## gas-phase dissociation WCl5(SMe)⁺ (rearranged) → WCl5 + SMe⁺
ωB97M-V//ωB97X-D3(BJ) results
remark: not checked against measurements
ΔE of dissociation at 0 K: 1.97 eV

## gas-phase reaction TiCl2Br2⁻ → TiCl2Br⁻ + Br
ωB97M-V//ωB97X-D3(BJ) results
remark: not checked against measurements; unsure, as CCSD(T) disagrees
ΔE of dissociation at 0 K: 3.77 eV

## gas-phase dissociation Pt(MeCp)Me3⁺ → Pt(MeCp)Me2⁺ + CH3
ωB97M-V//ωB97X-D3(BJ) results
remark: not checked against measurements
ΔE of dissociation at 0 K: 1.41 eV

## gas-phase dissociation TaF4(OSiMe3)⁺ (rearranged) → TaF4 + OSiMe3⁺ (rearranged)
ωB97M-V//ωB97X-D3(BJ) results
remark: not checked against measurements
ΔE of dissociation at 0 K: 1.77 eV

## SiF3(OAc)⁺ → SiF3⁺ + OAc (gas phase)
ωB97M-V//ωB97X-D3(BJ) results
remark: not checked against measurements
ΔE of dissociation at 0 K: 3.79 eV

## gas-phase dissociation BaMe⁻ → Ba + CH3⁻
ωB97M-V//ωB97X-D3(BJ) results
remark: not checked against measurements
ΔE of dissociation at 0 K: 2.45 eV

## gas-phase reaction SiOI⁻ → SiO⁻ + I
ωB97M-V//ωB97X-D3(BJ) results
remark: not checked against measurements
ΔE of dissociation at 0 K: 3.78 eV

## gas-phase dissociation [(Al(NMe2)3)2]⁺ (rearranged) → Al(NMe2)3⁺ + Al(NMe2)3
ωB97M-V//ωB97X-D3(BJ) results
remark: not checked against measurements
ΔE of dissociation at 0 K: 2.91 eV

## gas-phase dissociation HfMeF2⁻ → HfF2 + CH3⁻
ωB97M-V//ωB97X-D3(BJ) results
remark: not checked against measurements; the spin-orbit correction may lower a closed shell slightly too much
ΔE of dissociation at 0 K: 3.79 eV

## gas-phase dissociation HfCp2F2⁻ → HfCpF2⁻ + Cp
ωB97M-V//ωB97X-D3(BJ) results
remark: not checked against measurements; more diffuse functions might bind the anion more; the ion is at best metastable; a dipole-bound anion wouldn't show in this basis
ΔE of dissociation at 0 K: 3.32 eV

## the gas-phase dissociation MnCpF⁻ → MnF + Cp⁻
ωB97M-V//ωB97X-D3(BJ) results
remark: not checked against measurements; a ground state's spin is unsure; the ion may have a lower form
ΔE of dissociation at 0 K: 1.72 eV

## the gas-phase dissociation SiH2Me2⁺ → SiHMe2⁺ + H
ωB97M-V//ωB97X-D3(BJ) results
remark: not checked against measurements
ΔE of dissociation at 0 K: 0.59 eV

## gas-phase dissociation InCl3(AsH3)⁺ (in loosely held pieces) → InCl2(AsH3) + Cl⁺
ωB97M-V//ωB97X-D3(BJ) results
remark: not checked against measurements; DFT may falsely share the charge between the ion's pieces
ΔE of dissociation at 0 K: 7.37 eV

## [Ge(OH)]⁻ → OH + Ge⁻ (gas phase)
ωB97M-V//ωB97X-D3(BJ) results
remark: not checked against measurements
ΔE of dissociation at 0 K: 3.58 eV

## gas-phase dissociation MgMe(NH2)⁻ → MgMe + NH2⁻
ωB97M-V//ωB97X-D3(BJ) results
remark: not checked against measurements; the ion is at best metastable
ΔE of dissociation at 0 K: 2.99 eV

## gas-phase dissociation TiCpCl2⁻ → TiCpCl + Cl⁻
ωB97M-V//ωB97X-D3(BJ) results
remark: not checked against measurements
ΔE of dissociation at 0 K: 2.34 eV

## Co(CO)(NO)(OH2)⁺ → CO⁺ + Co(NO)(OH2) (gas phase)
ωB97M-V//ωB97X-D3(BJ) results
remark: not checked against measurements; spin-contaminated
ΔE of dissociation at 0 K: 8.86 eV

## the gas-phase dissociation CdH2⁻ → CdH + H⁻
ωB97M-V//ωB97X-D3(BJ) results
remark: not checked against measurements; the ion is at best metastable
ΔE of dissociation at 0 K: 2.14 eV

## gas-phase dissociation Si(CH2tBu)F3⁺ (in loosely held pieces) → SiF3⁺ + CH2tBu
ωB97M-V//ωB97X-D3(BJ) results
remark: not checked against measurements
ΔE of dissociation at 0 K: 3.54 eV

## gas-phase reaction MoSF4⁻ → MoF4⁻ + S
ωB97M-V//ωB97X-D3(BJ) results
remark: not checked against measurements; unsure, as CCSD(T) disagrees
ΔE of dissociation at 0 K: 4.31 eV

## gas-phase dissociation Si(OH)2(OEt)2⁺ → Si(OH)(OEt)2⁺ + OH
ωB97M-V//ωB97X-D3(BJ) results
remark: not checked against measurements
ΔE of dissociation at 0 K: 2.37 eV

## breakup of the free negative ion MoFCl5⁻ into MoFCl4 and Cl⁻ fragments
ωB97M-V//ωB97X-D3(BJ) results
remark: not checked against measurements; far from the other functionals
ΔE of dissociation at 0 K: 2.56 eV

## gas-phase dissociation ZnMe2(PMe3)⁺ → ZnMe2 + PMe3⁺
ωB97M-V//ωB97X-D3(BJ) results
remark: not checked against measurements
ΔE of dissociation at 0 K: 0.82 eV

## Fe(CO)4(NH3)⁺ → NH3⁺ + Fe(CO)4 (gas phase)
ωB97M-V//ωB97X-D3(BJ) results
remark: not checked against measurements; the double hybrid and the other functionals disagree; far from the other functionals; a ground state's spin is unsure
ΔE of dissociation at 0 K: 4.59 eV